tetragonal Ga₂NP (P4̄m2) by mTASK -> theoretical largest gap near EF 1.453 eV, theoretical energy of the lowest unoccupied state relative to the highest occupied state 1.453 eV